Simulation summary

- Sr2Ni4GeSi (P-3m1), (10-10) surface, 7.0 Å film: HISS density of states within about 0.2 eV of the Fermi energy 0.387 states/eV per atom
- Mg₂Rh (#63), (001) facet, 13.4 Å thick film: vdW-DF3-opt1 density of states within about 0.2 eV of the Fermi energy 0.356 states/eV per atom
- Po (R-3m), (0001) surface, 12.6 Å film: SG4 (remark: doubtful) density of states within about 0.2 eV of the Fermi energy 0.794 states/eV per atom
- V₄Rh₅ (#139): HSE12 density of states within about 0.2 eV of the Fermi energy 0.680 states/eV per atom
- CaIrB (C2/m), (100) surface, 10.5 Å film: HISS density of states within about 0.2 eV of the Fermi energy 0.240 states/eV per atom
- LaIrAl2 (Cmcm), (110) surface, 7.8 Å film: optB88-vdW density of states within about 0.2 eV of the Fermi energy 0.746 states/eV per atom
- RbPdF₆, slab cut parallel to the (112̄0) plane, approximately 8 Å thick, indexed in the unit cell of the ordered structure: hybrid DFT (HSE06) (remark: doubtful: the average over energy may be far from the value at the Fermi level itself, and can even change the other way) density of states within about 0.2 eV of the Fermi energy 0.459 states/eV per atom
- Au3Ag2 (I4/mmm), (110) surface, 4.0 Å film: DFT (PBEsol) density of states within about 0.2 eV of the Fermi energy 0.252 states/eV per atom
- CsKPt₂O₄ (#38), (010) facet, 5.1 Å thick film: DFT (PBEsol) (remark: doubtful) density of states within about 0.2 eV of the Fermi energy 0.512 states/eV per atom
- SrIrNiSb₂, slab cut parallel to the (100) plane, around 11 Å in thickness, indices relative to the ordered structure's axes, outermost Ir exchanged for Rh: hybrid DFT (HSE06) density of states within about 0.2 eV of the Fermi energy 0.482 states/eV per atom
- YCu2As2 (P-3m1), (11-20) surface, 4.0 Å film: DFT (PBEsol) density of states within about 0.2 eV of the Fermi energy 0.618 states/eV per atom
- Hf₂Ta₃, slab cut parallel to the (001) plane, ~9 Å slab cut parallel to the {433} planes of the cubic parent structure: hybrid DFT (HSE06) density of states within about 0.2 eV of the Fermi energy 0.769 states/eV per atom
- MoRhCo₂ (#156): r²SCAN+rVV10 density of states within about 0.2 eV of the Fermi energy 0.811 states/eV per atom, average electron speed at the Fermi level 3.579 10⁵ m/s, spin polarization near the Fermi level -40.87 %, largest on-site spin moment 2.051 μB
- ScMnGe (#129), (001) facet, 13.4 Å thick film: DFT (PBEsol) density of states within about 0.2 eV of the Fermi energy 0.543 states/eV per atom, spin polarization near the Fermi level -33.68 %, largest on-site spin moment 2.070 μB
- Ni₃GeSi₂, slab cut parallel to the (001) plane, approximately 8 Å in thickness, {101}-oriented in the parent tetragonal frame, palladium in place of the outermost nickel: HSE12s density of states within about 0.2 eV of the Fermi energy 0.372 states/eV per atom
- Ti3Ru2Pt (P4/mmm), (101) surface, 11.7 Å film: r²SCAN+rVV10+SOC density of states within about 0.2 eV of the Fermi energy 0.740 states/eV per atom
- TaPd₂Cu (#139), (100) facet, 3.8 Å thick film: DFT (PBEsol) density of states within about 0.2 eV of the Fermi energy 1.234 states/eV per atom
- BaVS3, (110) film, about 11 Å thick, with Te for the outermost S: DFT (r2SCAN) density of states within about 0.2 eV of the Fermi energy 0.516 states/eV per atom, spin polarization near the Fermi level 76.99 %, largest on-site spin moment 1.026 μB
- VO (vanadium monoxide) (#166), (112̄0) facet, 7.9 Å thick film: DFT (r2SCAN) (remark: doubtful) density of states within about 0.2 eV of the Fermi energy 0.409 states/eV per atom, spin polarization near the Fermi level 97.22 %, largest on-site spin moment 2.267 μB
- FeCo₃Ni₂ (#12): DFT (r2SCAN) density of states within about 0.2 eV of the Fermi energy 0.876 states/eV per atom, spin polarization near the Fermi level -69.32 %, largest on-site spin moment 2.874 μB
- PtAuGa₂, slab cut parallel to the (110) plane, around 9 Å in thickness, indices relative to the ordered structure's axes, outermost Ga exchanged for Zn: hybrid DFT (HSE06) (remark: doubtful) density of states within about 0.2 eV of the Fermi energy 0.213 states/eV per atom
- Ca₂YGa₆, slab cut parallel to the (101̄0) plane, t_film ≈ 13 Å, surface ∥ parent {11-20}_hex: DFT (r2SCAN) density of states within about 0.2 eV of the Fermi energy 0.468 states/eV per atom
- In₅Al (#65): DFT (r2SCAN) (remark: doubtful) density of states within about 0.2 eV of the Fermi energy 0.344 states/eV per atom
- Au₈In (#12), (100) facet, 12.9 Å thick film: hybrid DFT (HSE06) (remark: doubtful) density of states within about 0.2 eV of the Fermi energy 0.263 states/eV per atom
- Mg3TaPd4 (P4/mmm): DFT (PBEsol) density of states within about 0.2 eV of the Fermi energy 0.383 states/eV per atom, Hill-averaged shear modulus GH 58.46 GPa, modulus of elasticity (Hill average) 151.9 GPa, C11 213.0 GPa, C12 70.80 GPa, C13 103.3 GPa
- V₂Sn (#139), (101) facet, 6.1 Å thick film: DFT (LDA) density of states within about 0.2 eV of the Fermi energy 1.187 states/eV per atom
- NbGe₂ (niobium digermanide) (#181), (0001) facet, 13.5 Å thick film: r²SCAN+SOC density of states within about 0.2 eV of the Fermi energy 0.639 states/eV per atom
- CaY2O2 (I4/mmm): DFT (PBEsol) density of states within about 0.2 eV of the Fermi energy 0.657 states/eV per atom
- Ti₂BN (#63), (001) facet, 4.5 Å thick film: DFT (r2SCAN) density of states within about 0.2 eV of the Fermi energy 0.441 states/eV per atom
- YRh₄Ge₂ (#136), (001) facet, 7.7 Å thick film: DFT (PBEsol) density of states within about 0.2 eV of the Fermi energy 0.970 states/eV per atom
- θ-Al2Cu (I4/mcm), (101) surface, 7.5 Å film: DFT (r2SCAN) density of states within about 0.2 eV of the Fermi energy 0.309 states/eV per atom
- Ca₃Pd₄Sn₂ (#12), (010) facet, 6.8 Å thick film: DFT (PBEsol) (remark: doubtful) density of states within about 0.2 eV of the Fermi energy 0.654 states/eV per atom